ZrVCo [Imma] was studied in PET-OMat-S (machine-learned potential) (remark: doubtful: the cell and its end members may not have kept one structure), where its energy of mixing from V2Co and Zr2Co in the I4/mcm structure equals -76.88 meV/atom. Within r²SCAN-L, Zr₃VCo₂ [Fmm2, no. 42] (remark: doubtful: it includes the strain energy of another functional's geometry) is found to have an energy of mixing from V2Co and Zr2Co in the I4/mcm structure of 94.37 meV/atom.